Simulation summary

SCAN gives NiP2 (Pnnm, no. 58) (remark: doubtful: it includes the strain energy of another functional's geometry) a formation energy per atom of -0.44 eV per atom. In the lab, NiP2 (C2/c) shows a formation enthalpy of -40 kcal/mol (298 K).